Simulation summary

An O atom (neighbours Zn at 1.83 Å (which has 3 O), Ga at 1.85 Å (4 O), Ga at 2.15 Å (5 O)) in amorphous InGaZnO4 of low density (4.75 g/cm³) (defect-free, quenched sample 8, 1 eV broadening, energy scale calibrated to ZnO's measured peak) was studied in r2SCAN with half a core hole (remark: not checked against measurements; a learned potential made the glass), where its O K-edge XAS peak cross-section (1st of 4 peaks) equals 0.97 Mb, its O K-edge absorption cross section at the 2nd of 4 peaks equals 0.79 Mb, its O K-edge absorption cross section at the 3rd of 4 peaks equals 0.89 Mb and its oxygen K-edge X-ray absorption cross section at peak 4 of 4 equals 0.58 Mb.